Calculated properties

| compound | case | functional | remark | ε(+1/0) − E_VBM, Si0.5Ge0.5 [eV] | ε(0/-1) − E_VBM, Si0.5Ge0.5 [eV] |
|---|---|---|---|---|---|
| interstitial H near the interface of SiO2 on relaxed Si0.5Ge0.5(001) | 1.0 Å into the amorphous SiO2 from interface 2, bonded to 1 Ge + 1 Si at charge +1, bonded to 1 Si at charge -1 | r2SCAN meta-GGA | one site in one model; a metastable level in HSE06; the same calculation in HSE06 missed its lab check | 0.33 | 0.32 |